First-principles data

formula	space group	case	method	remark	result	measured
MoTi	Cmme	-	LDA	-	mean atomic volume 15.4 Å³ per atom	-
Ga₂CO(112̄0) slab	P3m1	thickness t = 6.6 Å	MACE-MPA-0 (machine-learned potential)	-	surface energy σ 0.78 J/m²	-
LiSbTe₂(101̄0) slab	P3̄m1	thickness t = 11.1 Å	optB88-vdW	-	calculated smallest valence-to-conduction band gap at the same k-point 1.001 eV	-
ordered InSe₀.₅S₀.₅	P3̄m1	-	PBE+D3	-	ΔH_f -0.59 eV atom⁻¹	-
AlIn₂ScN₄	Cmmm	neutral Nᵢ defect, supercell of 32 atoms	PBEsol	-	largest atomic shift in the host crystal 0.488 Å	-
CsCNS	Pnma	(100) surface, 4.0 Å film	PBEsol	-	mean NN distance 1.757 Å; z_max − z_min of the slab's atomic positions 3.774 Å; closest atom–atom distance 1.191 Å	-
AgAu₂	-	(0001) slab, thickness ≈ 14 Å, indexed as {111} in the underlying cubic cell, Li substituted for the outermost Au	PBEsol	-	mean NN distance 2.739 Å; out-of-plane distance between the outermost atoms 11.40 Å; first-neighbor distance from a substitutional site to the film's host atoms 2.676 Å	-
ordered In₀.₅Ga₀.₅Sb	Cm	-	PBE	-	lowest ω_opt(Γ) (< 0 if imaginary) 39.01 cm-1	-
TaNi2	-	(110) film, about 11 Å thick, with Ti for the outermost Ni	LDA	-	vacuum work function 4.68 eV	-
HfB₂ (hafnium diboride)	P3̄m1	Y_{Hf} defect, site fraction 1/18	r²SCAN	-	a 3.144 Å; unit cell dimension c 3.499 Å; mean distance between the dopant and its 12 nearest neighbours 2.552 Å; change in average atomic volume 1.072 %	-
SrFe₂As₂ (Sr-122)	I4/mmm	(101) facet, thickness t = 3.8 Å	WC	doubtful	calculated smallest valence-to-conduction band gap at the same k-point 0.184 eV	-
ordered MoS₁.₅Se₀.₅	Imm2	In_{Mo} defect (next to 2 S and 4 Se), site fraction 1/8	r²SCAN+D3(BJ)	-	a 3.230 Å; unit cell dimension b 24.96 Å; unit cell dimension c 5.688 Å; mean distance between the dopant and its 6 nearest neighbours 2.614 Å; change in average atomic volume 3.175 %	-
Zr₃HfP₄I₄	P3m1	-	HSEsol	-	calculated electronic band gap 2.09 eV	-
PdPtSi(100) slab	I4̄m2	thickness t = 10.1 Å	PBE	-	vacuum work function 5.03 eV	-
Mo₂WTaSe₈	Pmm2	-	PBE+D3(BJ)	doubtful	density of states within about 0.4 eV of the Fermi energy 0.273 states/eV per atom	-
HfSe₂ (hafnium diselenide)	P3̄m1	Sb_{Se} defect, -3% (0001) epitaxial strain, dopant fraction 1/18	LDA	doubtful: it includes the strain energy of another functional's geometry	ΔE_sub 2.26 eV	-
rutile titania(100) slab	P4₂/mnm	thickness t = 4.6 Å	PBEsol	-	surface energy σ 0.78 J/m²	TiO2 (rutile, P42/mnm): mean surface energy = 2.2 J/m² (anhydrous surface)
Al₆TaTi	Cmmm	neutral Vac_{Ti} defect, supercell of 32 atoms	PBEsol	-	density of states within about 0.4 eV of the Fermi energy 0.297 states/eV per atom	-
SnWS₂Se₂	P3m1	neutral Vac_{S} defect (next to 3 W), relative to the pure elements, supercell of 24 atoms	PBE	doubtful: it includes the strain energy of another functional's geometry	E_f 3.80 eV	-
EuS (europium monosulfide)	Fm3̄m	(001) facet, thickness t = 5.7 Å	PBEsol	-	mean NN distance 2.821 Å; z_max − z_min of the slab's atomic positions 2.950 Å; closest atom–atom distance 2.821 Å	-
TaWTe₄	P6̄m2	Bi_{Ta} defect, site fraction 1/4	MACE-MPA-0 (machine-learned potential)	doubtful: it includes the strain energy of another functional's geometry	ΔE_sub 2.34 eV	-
chalcopyrite CdGeAs2	I-42d	(110) surface, 8.4 Å film	PBEsol	-	surface energy σ 0.57 J/m²	-
TaMoS2Se2	P3m1	neutral Se-on-S antisite (next to 3 Mo), 24-atom cell, from the pure elements	PBE+D3(BJ)	-	E_f 0.40 eV	-
ordered InP₀.₁₂₅As₀.₈₇₅	R3	neutral P_{As} defect (site 2 of 3), relative to the pure elements, supercell of 32 atoms	PBE	-	E_f 0.03 eV	-